When HfTi3Si8 in Amm2 is calculated with PET-OMat-S (machine-learned potential), the ΔH_f is -0.54 eV atom⁻¹. When Hf2ZrTiS8 in I-4, No. 82 is calculated with GGA-PBE (remark: doubtful: it includes the strain energy of another functional's geometry), the ΔH_f is -1.24 eV atom⁻¹. When Ru2Pt in P-3m1, No. 164 is calculated with PET-OMat-S (machine-learned potential), the ΔH_f is 0.03 eV atom⁻¹. When HfZrS4 in P-4m2, No. 115 is calculated with GGA-PBE (remark: doubtful: it includes the strain energy of another functional's geometry), the ΔH_f is -1.33 eV atom⁻¹. When ScInGeSiO7 in P1, No. 1 is calculated with GGA-PBEsol, the ΔH_f is -2.49 eV atom⁻¹. We ran DFT-LDA on HgClI in P-4m2 (remark: doubtful: it relaxed to a cell whose proportions differ from the given one's by over 8%) and found that its ΔH_f is -0.71 eV atom⁻¹. We ran TPSS on Ti3W3Al2C4 in P3m1, No. 156 (remark: doubtful: it includes the strain energy of another functional's geometry) and found that its ΔH_f is -0.57 eV atom⁻¹. When Hf3Ta2Al3 in P63/mcm, No. 193 is calculated with MACE-MPA-0 (machine-learned potential), the ΔH_f is -0.32 eV atom⁻¹. We ran vdW-DF2 on sodium antimonate in Pm-3m, No. 221 (remark: doubtful: it includes the strain energy of another functional's geometry) and found that its ΔH_f is -1.24 eV atom⁻¹. We ran GGA-PBEsol on PbSnSeTe in P4/mmm, No. 123 and found that its ΔH_f is -0.36 eV atom⁻¹. We ran GGA-PBE on NaMgAlS3 in C2/c, No. 15 (remark: doubtful: it includes the strain energy of another functional's geometry) and found that its ΔH_f is -1.05 eV atom⁻¹. When TaNb3C4 in P-6m2, No. 187 is calculated with MACE-MPA-0 (machine-learned potential), the ΔH_f is -0.43 eV atom⁻¹. When TaMnB4 in Pmmm, No. 47 is calculated with r²SCAN (remark: doubtful: it includes the strain energy of another functional's geometry), the ΔH_f is -0.47 eV atom⁻¹. We ran GGA-PBE on HgLi3 in I4/mmm, No. 139 and found that its ΔH_f is -0.29 eV atom⁻¹. When Nb2S3Se in P3m1 is calculated with r2SCAN+D3(BJ), the ΔH_f is -1.20 eV atom⁻¹. We ran GGA-PBEsol on NiCu in P-6m2 and found that its ΔH_f is 0.03 eV atom⁻¹. When a sheet of Mo3S4Se2 is calculated with GGA-PBE (remark: doubtful: it includes the strain energy of another functional's geometry), the ΔH_f is -0.82 eV atom⁻¹. When V2RuCoGe2 in Pmn21, No. 31 is calculated with r²SCAN, the ΔH_f is -0.21 eV atom⁻¹. When HfZrTi2O8 in Pmm2, No. 25 is calculated with r²SCAN, the ΔH_f is -3.42 eV atom⁻¹. When HfZrTi2Cr8 in P3m1, No. 156 is calculated with PET-OMat-S (machine-learned potential), the ΔH_f is -0.07 eV atom⁻¹. We ran PET-MAD-S 1.6 (machine-learned potential) on GeSi3 in C2, No. 5 and found that its ΔH_f is 0.20 eV atom⁻¹. We ran PBE+U on GdWVO6 in P-31c, No. 163 and found that its ΔH_f is -2.84 eV atom⁻¹. When CaMgZn4As4 in P2/m, No. 10 is calculated with PET-MAD-S 1.6+D3(BJ) (machine-learned potential), the ΔH_f is -0.62 eV atom⁻¹. When GaInO3 in C2/m, No. 12 is calculated with vdW-DF-cx, the ΔH_f is -1.74 eV atom⁻¹.